## Sn4S7Se in R3m
DFT-LDA results
remark: doubtful: it includes the strain energy of another functional's geometry
formation energy from the elements: -0.53 eV per atom

## W9Zr in P-6m2
AM05 results
formation energy from the elements: 0.53 eV per atom